First-principles data

Task: estimate the optPBE-vdW result for C4H4TlI3N2 [P-1] (remark: doubtful: it includes the strain energy of another functional's geometry).
Answer: formation energy per atom -0.16 eV atom⁻¹